First-principles data

Calculations on neutral antisite Hf on the Ge sublattice in TiHfGeSi<sub>3</sub> (C2, No. 5) (relative to the pure elements, supercell of 36 atoms) with PBE (remark: doubtful: it includes the strain energy of another functional's geometry) yield an E<sub>form</sub> of 1.3 eV.

Calculations on a neutral Se vacancy (site 3 of 4) in WSSe (Pm) (24-atom cell, from the pure elements) with PBE (remark: doubtful: it includes the strain energy of another functional's geometry) yield an E<sub>form</sub> of 2.6 eV.

With LDA, we obtain for the neutral hydrogen interstitial (H_i) in W2SSeTe2 (P3m1, No. 156) (vs. pure elements, 24 atoms/cell) (remark: doubtful: it includes the strain energy of another functional's geometry) an E<sub>form</sub> of 0.6 eV.

Calculations on a neutral Se vacancy defect (site 5 of 5) in Mo<sub>4</sub>Se<sub>5</sub>S<sub>3</sub> (Cm, No. 8) (relative to the pure elements, supercell of 24 atoms) with revPBE (remark: doubtful: it includes the strain energy of another functional's geometry) yield an E<sub>form</sub> of 2.4 eV.

With MACE-MPA-0 (machine-learned potential), we obtain for a neutral P vacancy in Al2NP (Cm) (under -2.25% of biaxial strain in the (10-10) plane (on the ordered crystal's own axes), 32-atom cell, from the pure elements) an E<sub>form</sub> of 1.5 eV.

Calculations on a neutral N vacancy defect (next to 2 In, 1 Sc and 3 Y) in InSc<sub>2</sub>Y<sub>2</sub>N<sub>5</sub> (C2/m, No. 12) (relative to the pure elements, supercell of 30 atoms) with r²SCAN yield an E<sub>form</sub> of 2.9 eV.

With PBEsol, we obtain for a neutral P vacancy in In3GaPAs3 (R3m) (32-atom cell, from the pure elements) an E<sub>form</sub> of 2.2 eV.

When Te (P3121) is measured, the vacancy formation energy is 0.8 eV (single crystal, approximate, from quenched-in acceptor concentration attributed to vacancies, quenching). With r2SCAN+D3(BJ), we obtain for a neutral single vacancy in tellurium-I (relative to the pure elements, supercell of 27 atoms) (remark: doubtful) an E<sub>form</sub> of 1.3 eV.

With SevenNet-l3i5 (machine-learned potential), we obtain for a neutral Ti vacancy in HfTiC2 (R-3m) (28-atom cell, from the pure elements) an E<sub>form</sub> of 7.7 eV.

In experiments on Au (Fm-3m), the vacancy formation energy is 0.97 eV (mean of at least ten determinations). Calculations on a neutral single vacancy in fcc gold (relative to the pure elements, supercell of 27 atoms) with r²SCAN (remark: doubtful: it includes the strain energy of another functional's geometry) yield an E<sub>form</sub> of 0.0 eV.

Calculations on a neutral H interstitial in Nb<sub>2</sub>TaZrN<sub>4</sub> (P-6m2, No. 187) (relative to the pure elements, supercell of 32 atoms) with PBEsol yield an E<sub>form</sub> of 0.7 eV.

Calculations on a neutral Ar interstitial in CrB-type YbSi (Yb-rich environment, 32 atoms per supercell) with r²SCAN (remark: doubtful) yield an E<sub>form</sub> of 4.5 eV.

With MACE-MPA-0+D3(BJ) (machine-learned potential), we obtain for neutral antisite S on the Se sublattice in PtSnS<sub>2</sub>Se<sub>2</sub> (P2/m, No. 10) (relative to the pure elements, supercell of 24 atoms) an E<sub>form</sub> of -0.1 eV.

Calculations on a neutral Al vacancy in fluorite-type PtAl2 (Fm-3m) (24-atom cell, Pt-rich) with PBEsol yield an E<sub>form</sub> of 1.3 eV.

Calculations on a neutral Cu-on-Ni antisite in NiCuSi (F-43m) (24-atom cell, from the pure elements) with r²SCAN (remark: doubtful: it includes the strain energy of another functional's geometry) yield an E<sub>form</sub> of 0.7 eV.

Calculations on a neutral S vacancy defect in TiHfSSe<sub>3</sub> (P3m1, No. 156) (relative to the pure elements, supercell of 24 atoms) with PET-MAD-S 1.6 (machine-learned potential) (remark: doubtful: it includes the strain energy of another functional's geometry) yield an E<sub>form</sub> of 2.9 eV.

With PBEsol, we obtain for a neutral O vacancy defect (5-fold site) in caesium lithium sulphate (P6<sub>3</sub>, No. 173) (relative to the pure elements, supercell of 28 atoms) (remark: doubtful: it includes the strain energy of another functional's geometry) an E<sub>form</sub> of 3.3 eV.

With revPBE, we obtain for a neutral O vacancy defect (next to 2 Li and 4 Mg) in MnMg<sub>6</sub>LiO<sub>8</sub> (P4/mmm, No. 123) (relative to the pure elements, supercell of 32 atoms) (remark: doubtful: it includes the strain energy of another functional's geometry) an E<sub>form</sub> of 5.7 eV.

With r2SCAN+D3(BJ), we obtain for a neutral S vacancy defect (next to 3 W) in WTaS<sub>4</sub> (P-6m2, No. 187) (relative to the pure elements, supercell of 24 atoms) an E<sub>form</sub> of 3.9 eV.

Calculations on a neutral B interstitial in cubic Laves phase Zn<sub>2</sub>Hf (Zn-rich environment, 24 atoms per supercell) with optB88-vdW (remark: doubtful: it includes the strain energy of another functional's geometry) yield an E<sub>form</sub> of 1.4 eV.

Calculations on a neutral Te vacancy defect in a sheet of gallium(II) telluride (+2.4% in-plane biaxial strain, 36-atom supercell, Te-rich conditions) with MACE-MPA-0 (machine-learned potential) yield an E<sub>form</sub> of 2.4 eV.

Calculations on a neutral Mo self-interstitial in Mo<sub>3</sub>WTe<sub>8</sub> (Pmm2, No. 25) (relative to the pure elements, supercell of 24 atoms) with PET-OMat-S (machine-learned potential) (remark: doubtful: it includes the strain energy of another functional's geometry) yield an E<sub>form</sub> of 3.4 eV.

With PBEsol, we obtain for a neutral Li interstitial in AlCuNBr (I2<sub>1</sub>2<sub>1</sub>2<sub>1</sub>, No. 24) (biaxial ε<sub>∥</sub> = +1.6%, (001) plane in the ordered lattice's basis, cell size 32 atoms, μ<sub>i</sub> at pure-element values) an E<sub>form</sub> of -0.2 eV.

Calculations on a neutral Ga vacancy in GaAl3N4 (P-42m) (under -3% of biaxial strain in the (001) plane, 32-atom cell, from the pure elements) with MACE-MPA-0 (machine-learned potential) yield an E<sub>form</sub> of 6.8 eV.